{"formula": "atomic I adsorbed on Al-terminated D023-ZrAl3(110)", "xc": "optB88-vdW//rev-vdW-DF2", "remark": "the same calculation in rev-vdW-DF2 missed its lab check on binding energies", "G_ads (harmonic), 10 Pa, 200 °C [eV]": -2.12, "G_ads (harmonic), 10 Pa, 300 °C [eV]": -1.91, "G_ads (harmonic), 10 Pa, 400 °C [eV]": -1.71}
{"formula": "CH2CCH2 adsorbed on the Al/Cu-terminated (001) surface of η2-CuAl, indexed with b < c < a", "xc": "optB88-vdW//rev-vdW-DF2", "remark": "the same calculation in rev-vdW-DF2 missed its lab check on binding energies", "G_ads (harmonic), 10 Pa, 200 °C [eV]": -1.13, "G_ads (harmonic), 10 Pa, 300 °C [eV]": -0.85, "G_ads (harmonic), 10 Pa, 400 °C [eV]": -0.58}
{"formula": "adsorbed cyclopentadiene (C5H6) on Rh(100)", "xc": "r2SCAN+rVV10//rev-vdW-DF2", "remark": "the same calculation in rev-vdW-DF2 missed its lab check on binding energies", "G_ads (harmonic), 10 Pa, 200 °C [eV]": -1.73, "G_ads (harmonic), 10 Pa, 300 °C [eV]": -1.45, "G_ads (harmonic), 10 Pa, 400 °C [eV]": -1.18}
{"formula": "Mo(C6H6)2 adsorbed on Si-terminated hexagonal MoSi2(10-11)", "xc": "r2SCAN+rVV10//rev-vdW-DF2", "remark": "the same calculation in rev-vdW-DF2 missed its lab check on binding energies", "G_ads (harmonic), 10 Pa, 200 °C [eV]": -0.08, "G_ads (harmonic), 10 Pa, 300 °C [eV]": 0.16}
{"formula": "AlI(ads) on NiAl(100) with Al termination", "xc": "rev-vdW-DF2", "remark": "this method missed its lab check on binding energies", "G_ads (harmonic), 10 Pa, 200 °C [eV]": -1.51, "G_ads (harmonic), 10 Pa, 300 °C [eV]": -1.26, "G_ads (harmonic), 10 Pa, 400 °C [eV]": -1.02}
{"formula": "SiBr2I2(ads) on Mo5Si3(110) with Si termination", "xc": "RPBE//rev-vdW-DF2", "remark": "the same calculation in rev-vdW-DF2 missed its lab check on binding energies", "G_ads (harmonic), 10 Pa, 200 °C [eV]": 0.79, "G_ads (harmonic), 10 Pa, 300 °C [eV]": 1.07, "G_ads (harmonic), 10 Pa, 400 °C [eV]": 1.34}
{"formula": "N2 on θ-CuAl2(101), Al/Cu termination", "xc": "optB88-vdW//rev-vdW-DF2", "remark": "the same calculation in rev-vdW-DF2 missed its lab check on binding energies", "G_ads (harmonic), 10 Pa, 200 °C [eV]": 0.74, "G_ads (harmonic), 10 Pa, 300 °C [eV]": 0.90, "G_ads (harmonic), 10 Pa, 400 °C [eV]": 1.07}
{"formula": "SiCl3OC(CH3)(CHC(CH3)(O)) adsorbed on Sc/Si-terminated ScSi(010) (axes c < a < b)", "xc": "optB88-vdW//rev-vdW-DF2", "remark": "the same calculation in rev-vdW-DF2 missed its lab check on binding energies; a lower, chelated state may have been missed", "G_ads (harmonic), 10 Pa, 200 °C [eV]": -2.19, "G_ads (harmonic), 10 Pa, 300 °C [eV]": -1.88, "G_ads (harmonic), 10 Pa, 400 °C [eV]": -1.58}
{"formula": "CH3C(CH2)CH3(ads) on Ni2Al3(10-11) with Al termination", "xc": "rev-vdW-DF2", "remark": "this method missed its lab check on binding energies", "G_ads (harmonic), 10 Pa, 200 °C [eV]": -0.19, "G_ads (harmonic), 10 Pa, 300 °C [eV]": 0.08, "G_ads (harmonic), 10 Pa, 400 °C [eV]": 0.35}
{"formula": "Pt(CH3)3Cp adsorbed on Pt(111)", "xc": "optB88-vdW//rev-vdW-DF2", "remark": "the same calculation in rev-vdW-DF2 missed its lab check on binding energies", "G_ads (harmonic), 10 Pa, 200 °C [eV]": 0.11, "G_ads (harmonic), 10 Pa, 300 °C [eV]": 0.40, "G_ads (harmonic), 10 Pa, 400 °C [eV]": 0.68}
{"formula": "cyclo[CH2CH2CH2CH2CHCH] adsorbed on Ir(100)", "xc": "rev-vdW-DF2", "remark": "this method missed its lab check on binding energies", "G_ads (harmonic), 10 Pa, 200 °C [eV]": -0.52, "G_ads (harmonic), 10 Pa, 300 °C [eV]": -0.24, "G_ads (harmonic), 10 Pa, 400 °C [eV]": 0.03}
{"formula": "AlH2(EtCp) adsorbed on Al/Ru-terminated RuAl(110)", "xc": "RPBE//rev-vdW-DF2", "remark": "the same calculation in rev-vdW-DF2 missed its lab check on binding energies; an adsorbate's ring lies on the surface, and has nearly left its metal", "G_ads (harmonic), 10 Pa, 200 °C [eV]": -0.99, "G_ads (harmonic), 10 Pa, 300 °C [eV]": -0.67, "G_ads (harmonic), 10 Pa, 400 °C [eV]": -0.36}
{"formula": "SiClI3 on Co/Si-terminated CoSi2(110)", "xc": "rev-vdW-DF2", "remark": "this method missed its lab check on binding energies", "G_ads (harmonic), 10 Pa, 200 °C [eV]": 0.20, "G_ads (harmonic), 10 Pa, 300 °C [eV]": 0.46, "G_ads (harmonic), 10 Pa, 400 °C [eV]": 0.73}